Simulation summary

Task: estimate the DFT (PBE) result for a cubic GaAs(110) slab (film thickness 10.2 Å).
Answer: electron affinity χ 4.07 eV
Measurements on the (110) surface of GaAs (F-43m) find an electron affinity of 4.07 eV (single crystal, (110) face, photoelectric threshold minus gap).

Task: estimate the DFT (r2SCAN) result for an ordered Hf₀.₅Ti₀.₅Si(100) slab (space group Pmn2₁) (film thickness 7.4 Å).
Answer: electron work function 3.76 eV

Q: What does SevenNet-0 (machine-learned potential) give for ZrReSi (space group P-62m)?
A: The volume per atom is 16.3 Å³ per atom.

Task: estimate the WC result for a TiGeO₄(010) slab (space group Cmmm) (film thickness 12.9 Å).
Answer: calculated band gap 1.30 eV

Q: What does DFT (PBE) give for Ga substituting for Al (site 4 of 5) in InAl5N6 (space group Cm) (1 in 10)?
A: The calculated largest energy gap near the Fermi level is 2.430 eV and the calculated energy gap between occupied and unoccupied states is 2.430 eV.

Q: What does DFT (PBEsol) give for a substitutional fluorine impurity at the oxygen site (F_O) (site 2 of 3) in Ta₂O₅ (space group Cmmm) (x_F = 20%) (remark: doubtful: the moment doesn't fit the electron count, so bands are partly filled on this k-mesh)?
A: The total spin moment per cell is 0.872 μB and the largest local spin magnetic moment μ_spin is 0.492 μB.

Q: What does DFT (PBE) give for PtPdMg2 (space group C2/m)?
A: The D(E) averaged from about 0.2 eV below to about 0.2 eV above E_F is 0.401 states/eV per atom and the mean carrier speed at the Fermi energy is 7.272 10⁵ m/s.

Q: What does DFT-LDA give for Al substituting for Ta in 1T-TaSe2 (space group P-3m1) (under -3% of biaxial strain in the (0001) plane, 11.1% Al)?
A: The D(E) averaged from about 0.4 eV below to about 0.4 eV above E_F is 0.475 states/eV per atom.

Task: estimate the GLLB-SC result for Ba5Sr3Zn4S12 (space group Pm).
Answer: directional harmonic mean hole mass ⟨1/m_h*⟩⁻¹ 0.886 mₑ

Q: What does DFT (PBE) give for ordered Si₀.₈₇₅Ge₀.₁₂₅ (space group P-43m)?
A: The volume per atom is 20.8 Å³ per atom.

Q: What does HSE06@PBE give for the (11-20) surface of AlBNP (space group P3m1) (4.8 Å film)?
A: The calculated band gap is 2.32 eV.

Task: estimate the rev-vdW-DF2 result for a 2D sheet of 1T-PtSe₂ (space group P-3m1) (2 ML).
Answer: ionization energy 4.94 eV

Task: estimate the DFT (PBEsol) result for a neutral vacancy on the silicon sublattice (V_Si) in SrSi₂ (space group R-3m) (Si-rich limit, 36-atom supercell).
Answer: formation energy E_f 2.58 eV

Task: estimate the revPBE result for HfTiN (space group Cmmm).
Answer: D(E) averaged from about 0.2 eV below to about 0.2 eV above E_F 0.452 states/eV per atom

Q: What does HSE03 give for Ge3Si (space group P-1)?
A: The calculated largest energy gap near the Fermi level is 0.870 eV and the calculated energy gap between occupied and unoccupied states is 0.870 eV.

Q: What does PBE+D3(BJ) give for a neutral vacancy on the tungsten sublattice (V_W) (site 1 of 3) in NbW₃S₂Se₆ (space group P1) (24-atom host supercell)?
A: The D(E) averaged from about 0.4 eV below to about 0.4 eV above E_F is 0.466 states/eV per atom.